DFT results

Calculations on Ta4ZnGa (space group No. 124) with r2SCAN yield a nearest neighbours (Ga–Ga) of 2.53 Å, a nearest neighbours (Zn–Zn) of 2.53 Å and a nearest neighbours (Ta–Zn) of 2.67 Å.
With r2SCAN, we obtain for CaMg2Ge2 (space group P4/nmm) a nearest neighbours (Mg–Ge) of 2.55 Å and a nearest neighbours (Ca–Mg) of 3.38 Å.
With r2SCAN, we obtain for Hf4CoAu (space group No. 123) a nearest neighbours (Hf–Co) of 2.76 Å and a nearest neighbours (Hf–Au) of 2.97 Å.
Calculations on K3AcU2Te6 (space group C2/m) with r2SCAN+rVV10 yield a nearest neighbours (U–Te) of 3.20 Å, a nearest neighbours (Ac–Te) of 3.32 Å and a nearest neighbours (K–Te) of 3.46 Å.
With r2SCAN, we obtain for Hf2AuZn2 (space group No. 127) a nearest neighbours (Zn–Zn) of 2.43 Å, a nearest neighbours (Au–Zn) of 2.61 Å and a nearest neighbours (Hf–Zn) of 2.74 Å.
With r2SCAN, we obtain for La4Cu3Zn (space group No. 25) a nearest neighbours (Cu–Cu) of 2.48 Å, a nearest neighbours (Cu–Zn) of 2.50 Å and a nearest neighbours (La–Cu) of 2.85 Å.
Calculations on HfNbMo4 (space group No. 216) with r2SCAN yield a nearest neighbours (Mo–Mo) of 2.64 Å, a nearest neighbours (Hf–Mo) of 3.11 Å and a nearest neighbours (Nb–Mo) of 3.11 Å.
With r2SCAN, we obtain for Cs2RbHoF6 (space group No. 14) a nearest neighbours (Ho–F) of 2.16 Å, a nearest neighbours (Rb–F) of 2.72 Å and a nearest neighbours (Cs–F) of 3.01 Å.